| Crystal | Space group | Case | Method | Result |
|---|---|---|---|---|
| IrBO3 | R-3c, rhombohedral | - | PET-OMat-S (machine-learned potential) | minimum optical phonon frequency ω_min at the Γ point (imaginary modes negative) 210.8 cm^-1 |
| NbRb3Te4 | I-43m, cubic | - | PBEsol | minimum optical phonon frequency ω_min at the Γ point (imaginary modes negative) 37.40 cm^-1; birefringence n∥ − n⊥ relative to the optic axis 0.000 |
| Pb2H3Cl | P-3m1, trigonal | - | PBEsol | minimum optical phonon frequency ω_min at the Γ point (imaginary modes negative) -515.7 cm^-1; reflectance R at λ = 589 nm 41.45 %; RI at 589 nm 3.848; 589 nm extinction coefficient 1.669; RI at 193 nm 1.024; 193 nm extinction coefficient 2.140 |
| dilithium cyanamide | I4/mmm, tetragonal | - | PBEsol | minimum optical phonon frequency ω_min at the Γ point (imaginary modes negative) 282.7 cm^-1; ε∞ (isotropic average) 2.763; orientationally averaged refractive index in the long-wavelength limit 1.662; birefringence n∥ − n⊥ relative to the optic axis 0.452 |
| C6H8N2O2 | P21/c | at 1.5 GPa | r2SCAN+D3(BJ) | minimum optical phonon frequency ω_min at the Γ point (imaginary modes negative) 63.55 cm^-1 |
| Zr3MgC | Pm-3m, cubic | - | MACE-MPA-0 (machine-learned potential) | minimum optical phonon frequency ω_min at the Γ point (imaginary modes negative) 125.0 cm^-1 |
| Sn4CdSe5 | I4/mmm, tetragonal | - | PET-OMat-S (machine-learned potential) | minimum optical phonon frequency ω_min at the Γ point (imaginary modes negative) -35.28 cm^-1 |
| Al2NiCr | P4/mmm, tetragonal | - | PBEsol | minimum optical phonon frequency ω_min at the Γ point (imaginary modes negative) 194.3 cm^-1 |
| Fe2ThSi2 | I4/mmm, tetragonal | -3.6% uniaxial strain along [100], other dimensions held | PBEsol | minimum optical phonon frequency ω_min at the Γ point (imaginary modes negative) 143.7 cm^-1 |
| AlPt4Fe3 | Pmmm, orthorhombic | - | PET-OMat-S (machine-learned potential) | minimum optical phonon frequency ω_min at the Γ point (imaginary modes negative) 65.17 cm^-1 |
| Ni3Pt4Co2Fe3 | P2/m, monoclinic | - | PET-OMat-S (machine-learned potential) | minimum optical phonon frequency ω_min at the Γ point (imaginary modes negative) 74.22 cm^-1 |
| AgCo7 | P-6m2, hexagonal | - | EAM (force field) | minimum optical phonon frequency ω_min at the Γ point (imaginary modes negative) 97.91 cm^-1 |